DFT results

Within HSE06 with spin–orbit coupling, ordered CuIn0.5Ga0.5Se2 (I-42m) is found to have a relaxation-time-normalized electrical conductivity of the undoped crystal at 600 K of 0.0017 ×10¹⁸ per Ω m s and a relaxation-time-normalized electrical conductivity of the undoped crystal at 900 K of 0.042 ×10¹⁸ per Ω m s.
Within r²SCAN with spin–orbit coupling, La2AgCuO2S2 (P-4m2) is found to have a σ_a/τ (undoped, 900 K) of 7.4e-05 ×10¹⁸ per Ω m s and an intrinsic c-axis conductivity per unit relaxation time (σ_c/τ) at T = 900 K of 3.8e-05 ×10¹⁸ per Ω m s.
Within r²SCAN with spin–orbit coupling, W2MoTe4Se2 (P3m1) (remark: The undoped crystal's own electrons and holes change the coefficient by 10 μV/K or more up to 10¹⁸ per cm³ at 300 K, up to 10¹⁹ at 600 K and up to 10²⁰ at 900 K, and the second set's often at heavier doping and lower temperature too. Those values, of which some even have their sign reversed, hang on the gap, and on giving electrons and holes the same relaxation time. r2SCAN usually makes a gap too narrow. HSE06 gives these bands a gap of 0.38 eV) is found to have an intrinsic c-axis conductivity per unit relaxation time (σ_c/τ) at T = 300 K of 3.6e-05 ×10¹⁸ per Ω m s and an intrinsic c-axis conductivity per unit relaxation time (σ_c/τ) at T = 600 K of 0.00041 ×10¹⁸ per Ω m s.
CuHg2BSe4 (I-4) was studied in HSE06 with spin–orbit coupling, where its σ_a/τ (undoped, 300 K) equals 5.3e-06 ×10¹⁸ per Ω m s, its σ_a/τ (undoped, 600 K) equals 0.0079 ×10¹⁸ per Ω m s, its σ_a/τ (undoped, 900 K) equals 0.12 ×10¹⁸ per Ω m s, its intrinsic c-axis conductivity per unit relaxation time (σ_c/τ) at T = 300 K equals 3.9e-06 ×10¹⁸ per Ω m s, its intrinsic c-axis conductivity per unit relaxation time (σ_c/τ) at T = 600 K equals 0.0058 ×10¹⁸ per Ω m s and its intrinsic c-axis conductivity per unit relaxation time (σ_c/τ) at T = 900 K equals 0.086 ×10¹⁸ per Ω m s.
PrZn3P3 (P6_3/mmc) was studied in HSE06 hybrid DFT, where its σ_a/τ (undoped, 300 K) equals 0.00046 ×10¹⁸ per Ω m s, its σ_a/τ (undoped, 600 K) equals 0.11 ×10¹⁸ per Ω m s, its σ_a/τ (undoped, 900 K) equals 0.90 ×10¹⁸ per Ω m s, its intrinsic c-axis conductivity per unit relaxation time (σ_c/τ) at T = 300 K equals 0.00025 ×10¹⁸ per Ω m s and its intrinsic c-axis conductivity per unit relaxation time (σ_c/τ) at T = 600 K equals 0.051 ×10¹⁸ per Ω m s.
K5AuAs2 (P63/mmc) was studied in HSE06 with spin–orbit coupling, where its σ_a/τ (undoped, 600 K) equals 0.00056 ×10¹⁸ per Ω m s, its σ_a/τ (undoped, 900 K) equals 0.024 ×10¹⁸ per Ω m s, its intrinsic c-axis conductivity per unit relaxation time (σ_c/τ) at T = 600 K equals 0.00082 ×10¹⁸ per Ω m s and its intrinsic c-axis conductivity per unit relaxation time (σ_c/τ) at T = 900 K equals 0.037 ×10¹⁸ per Ω m s.
Ca3TeSe2 (P-3m1) was studied in HSE06 with spin–orbit coupling, where its relaxation-time-normalized electrical conductivity of the undoped crystal at 900 K equals 2.3e-05 ×10¹⁸ per Ω m s.
WMo2S6 (P3m1) was studied in r²SCAN with spin–orbit coupling (remark: The undoped crystal's own electrons and holes change the coefficient by 10 μV/K or more up to 10¹⁸ per cm³ at 900 K, and the second set's often at heavier doping and lower temperature too. Those values hang on the gap, and on giving electrons and holes the same relaxation time. r2SCAN usually makes a gap too narrow. HSE06 gives these bands a gap of 1.45 eV), where its intrinsic c-axis conductivity per unit relaxation time (σ_c/τ) at T = 600 K equals 8.5e-05 ×10¹⁸ per Ω m s and its intrinsic c-axis conductivity per unit relaxation time (σ_c/τ) at T = 900 K equals 0.0043 ×10¹⁸ per Ω m s.